crystal & symmetry & system & method & remark & result \\
\hline
bare Mo(110) surface & - & reaction Mo(CO)6 → Mo(CO)5* + CO* at a full inhibitor layer of hexafluoroacetylacetone (enol) (bound by Hhfac → C5HO2F6* + ½ H2; 2.6 per nm²), less one molecule per cell,, 1.54 nm² cell, gas at 10 Pa & transition-state theory on rev-vdW-DF2//r²SCAN+rVV10 & not checked against measurements; from a constrained structure, not a true saddle; the top may be a constrained point on the way into the layer; with estimated vibrations & log10 of the net rate per site in s⁻¹, ignoring competing reactions (150 °C) 1.2; log10 of the net rate per site in s⁻¹, ignoring competing reactions (250 °C) 0.6; log10 of the net rate per site in s⁻¹, ignoring competing reactions (350 °C) 0.3 \\
isolated system of one neutral titanium atom and one neutral iron atom & - & lowest electronic state found, relative to the separate atoms & scalar-relativistic r²SCAN & not checked against measurements; r2SCAN's free Ti atom has a configuration that isn't the lowest in CCSD(T) & interaction energy (0.8 Å apart) 151.7 eV; interaction energy (0.9 Å apart) 85.45 eV; interaction energy (1 Å apart) 47.64 eV; interaction energy (1.1 Å apart) 24.97 eV; interaction energy (1.2 Å apart) 11.47 eV; interaction energy (1.3 Å apart) 3.821 eV \\
(331) twin boundary in C54 TiSi2 & - & with a the shortest axis and c the longest & r²SCAN + Landauer transport & this method missed its lab check on pure metals' clean boundaries & specific resistance 1.89 fΩ m²; mean electron reflection probability 55.2 %; Landauer conductance per area 0.2922 ×10¹⁵ S/m² \\
trimethyl(pyrrolidino)silane adsorbed on hydroxylated α-Al2O3(0001), with 15.3 bridging OH per nm² & - & coverage 0.73 per nm², intact & r²SCAN+rVV10 & - & shortest hydrogen bond (O-H···N, from the surface's H to the acceptor) 2.07 Å; largest change in Si-N bond length on adsorption 0.026 Å; largest change in C-N bond length on adsorption 0.020 Å \\
bixbyite In2O3 & Ia-3 & vanadium dopant on an In site, in its lowest form at each charge & HSE & not checked against measurements & relaxation volume (charge +2, Fermi level at the valence band top) -5.7 Å³; relaxation volume (charge +2, Fermi level at the conduction band bottom) 6.2 Å³; slope of the formation energy with tensile biaxial strain in the (001) plane (charge +2, Fermi level at the valence band top, minimum over orientations) 36 meV/%; slope of the formation energy with tensile biaxial strain in the (001) plane (charge +2, Fermi level at the valence band top, maximum over orientations) 80 meV/%; slope of the formation energy with tensile strain under uniaxial stress along [110] (charge +2, Fermi level at the valence band top, minimum over orientations) -16 meV/%; slope of the formation energy with tensile strain under uniaxial stress along [110] (charge +2, Fermi level at the valence band top, maximum over orientations) 40 meV/% \\
alpha-quartz SiO2 & P3221 & migration of the Pd interstitial, path: the lowest for long-range travel along one line, charge +1 & r²SCAN & a rival form or path lies close; the supercell may bias an open shell's anisotropy; not checked against measurements & lowest principal value of the saddle's elastic dipole less the ground state's orientation average (positive if it expands the crystal) -0.7 eV; middle principal value of the saddle's elastic dipole less the ground state's orientation average (positive if it expands the crystal) 0.2 eV; highest principal value of the saddle's elastic dipole less the ground state's orientation average (positive if it expands the crystal) 4.4 eV \\
MoHF2 → MoHF + F (gas phase) & - & - & CCSD(T)//ωB97X-D3(BJ) & not checked against measurements & bond dissociation energy at 0 K 5.37 eV \\
surface dissociation step H2O2(ad) → 2 OH(ad) on iridium(111) & - & - & RPBE//rev-vdW-DF2 & not checked against measurements & reaction energy (each species adsorbed separately) -2.07 eV \\
Ruddlesden-Popper Sr3Ti2O7 with 1 K for Sr and 1 Ta for Ti in 2 formula units & - & lowest arrangement found, stress-free, space group Amm2, the ideal Ruddlesden-Popper cell's axes a ≤ b & GGA-PBEsol & the same calculation in PBEsol on the r2SCAN+rVV10 structure missed its lab check; its symmetry isn't settled & optical permittivity along a 5.21; optical permittivity along b 5.21; optical permittivity along c 4.86 \\
a 4-atom Ta cluster on monolayer WS2 & - & unreacted with the surface & r²SCAN+rVV10 & this method missed its lab check; rests on an intact structure that is metastable against reacting with the surface; the program warned about an electronic state & energy of the heaped or upright form less the flat-lying form -1.61 eV \\
ZrSi2-type HfSi2 & - & - & r²SCAN + SOC & not checked against measurements & electron-phonon coupling constant λ 0.260; transport electron-phonon coupling constant λ_tr (along a) 0.260; transport electron-phonon coupling constant λ_tr (along b) 0.260; transport electron-phonon coupling constant λ_tr (along c) 0.253; logarithmic average phonon energy ω_log 23.8 meV \\
NiAl intermetallic & Pm-3m & under a constant hydrostatic pressure of 8 GPa, in tension along [111], other stresses relaxed, stress and strain counted from the hydrostatic state & RPBE & past the first instability in r2SCAN & true tensile stress (at 15% tensile strain) 23.3 GPa; true tensile stress (at 17.5% tensile strain) 24.1 GPa; true tensile stress (at 20% tensile strain) 24.7 GPa; true tensile stress (at 22.5% tensile strain) 25.0 GPa; true tensile stress (at 25% tensile strain) 25.2 GPa; true tensile stress (at 27.5% tensile strain) 25.0 GPa \\
ferroelectric LiTaO3 & - & N interstitial & r²SCAN with HSE06 band edges & a lower state may be missing; a further charge may be stable & highest stable charge 3 e; lowest stable charge -3 e \\
gas-phase dissociative ionization e⁻ + PCl2(NEtMe) → PCl(NEtMe)⁺ + Cl + 2 e⁻ & - & - & CCSD(T)//ωB97X-D3(BJ) & not checked against measurements & thermochemical threshold energy at 0 K 9.94 eV \\
PSG with a 1:8 P:Si atomic ratio (modeled as Si32P4O74) & - & one HCl molecule, at one cell's bottleneck, in a ring of 9 Si, 1 P and 10 O atoms, centred 2.14 Å from the nearest atom of the undisturbed glass, closest contact H to O 2.06 Å, at the transition state & r²SCAN+rVV10 & the glass is a bond-switching model; for the intact gas, which may also react with the glass; a lower path may be missing & harmonic wavenumber of the guest with the glass held still (highest mode) 2880 cm-1; harmonic wavenumber of the guest with the glass held still (2nd highest mode) 410 cm-1; harmonic wavenumber of the guest with the glass held still (3rd highest mode) 250 cm-1; harmonic wavenumber of the guest with the glass held still (4th highest mode) 190 cm-1; harmonic wavenumber of the guest with the glass held still (5th highest mode) 110 cm-1 \\
an N vacancy near the interface of Al2O3 on GaN(0001) & - & 1.5 Å into the GaN from interface 1, the Ga face, (0001), of GaN against Al2O3, total charge +1, reaction: the N vacancy + H2 → 2 H on its cations & HISS + transition-state theory with a kT/h prefactor & one path at one site in one model; not checked against measurements & log10 of the zero-point-corrected forward rate per second (at 125 °C) 2.5; log10 of the zero-point-corrected forward rate per second (at 400 °C) 7.0; log10 of the zero-point-corrected reverse rate per second (at 125 °C) -12.1; log10 of the zero-point-corrected reverse rate per second (at 400 °C) -1.6 \\
an O vacancy with added N near the interface of amorphous Al2O3 on amorphous InGaZnO4 & - & 1.6 Å into the amorphous InGaZnO4 from interface 2 & HISS & one site in one model; not checked against measurements & binding energy (positive if bound) relative to a free N atom (charge 0 before and after) 3.70 eV; binding energy (positive if bound) relative to a free N atom (Fermi level at the CBM of amorphous InGaZnO4) 4.98 eV \\
bare Ru(0001) surface & - & reaction Ru(C6H6)(chd) → C12H13Ru* + H* (by C-H scission; Ru(C6H6)(chd) = (benzene)(1,3-cyclohexadiene)ruthenium) at a full inhibitor layer of bis(dimethylamino)dimethylsilane (bound by SiMe2(NMe2)2 → SiC6H17N2* + ½ H2; 1.9 per nm²), 1.57 nm² cell, gas at 10 Pa & transition-state theory on rev-vdW-DF2//r²SCAN+rVV10 & not checked against measurements; an unconfirmed saddle; assumes that the H is carried off; the inhibitors move aside, over an unknown barrier; with estimated vibrations & log10 of the net rate per site in s⁻¹, ignoring competing reactions (150 °C) -3.9; log10 of the net rate per site in s⁻¹, ignoring competing reactions (250 °C) -3.4; log10 of the net rate per site in s⁻¹, ignoring competing reactions (350 °C) -3.0 \\
Mo(N(CH3)2)3 adsorbed on Si-terminated tetragonal MoSi2(112) precovered with 15.7 Si per nm² & - & 1.65 nm² cell & optB88-vdW//rev-vdW-DF2 & the same calculation in rev-vdW-DF2 missed its lab check on clean surfaces; the surface itself rearranges; an adsorbed state may be short-lived; the search may have missed a lower arrangement of the layer; the layer is metastable & formation energy (against Mo(s), CH4(g), NH3(g) and H2(g)) 4.13 eV; change in adsorption energy from the clean surface (positive if weaker) 1.36 eV \\
Pt & Fm-3m & adsorbed atomic S on the (111) surface, unreconstructed, with the A step (close-packed, with a square microfacet), on the vicinal (557) surface with terraces 13.6 Å wide, one S per 8.3 Å of step, with S at the step, bonded to 2 Pt of the step's edge and 2 Pt of the step's foot & GGA-PBEsol & not checked against measurements; on a coarse k-mesh; may be a saddle & energy above its best site at the step 0.15 eV \\
gas-phase reaction Ta(SiCl3)Cl4 → TaCl4 + SiCl3 & - & - & PBE0-D3(BJ) & not checked against measurements & bond dissociation enthalpy at 298 K 184.8 kJ/mol; reaction entropy at 298 K and 1 bar 186 J/(mol K) \\
Si & - & F–Ge complex (F_i–Ge_Si), charge +1, C1 but nearly Cs symmetry, atom: the defect's F, with 2 Si as neighbours & r²SCAN & - & on-site force constant (stiffest axis, with all other atoms held) 21.4 eV/Å²; on-site force constant (middle axis, with all other atoms held) 0.93 eV/Å²; on-site force constant (softest axis, with all other atoms held) 0.76 eV/Å² \\
V_N at a (10-10) 180° domain wall in wurtzite AlN & - & the zigzag inversion boundary IDB*, at +2% biaxial strain across the polar axis, charge +1, one defect per 93 Å² of wall, wall moving held flat & r²SCAN on r²SCAN+rVV10 geometries & not checked against measurements; uncorrected for its images' field, which can attract the wall & barrier for the wall to step through the defect (easier direction) 2.205 eV; barrier for the wall to step through the defect (harder direction) 2.417 eV; highest overall climb for the wall to pass the defect (easier direction) 2.734 eV; highest overall climb for the wall to pass the defect (harder direction) 2.748 eV \\
the intermediate in the aqueous cleavage of the Si-N bond of Si(OH)3-NH2 (a cluster model of silicon nitride) by H3PO4 with H3O⁺ & - & 3 further explicit waters, etchant at 1 mol/L, its parts already together, associative path; at this point: adduct & B3LYP-D4/C-PCM & - & Si-N distance (bond to the leaving group) 1.947 Å \\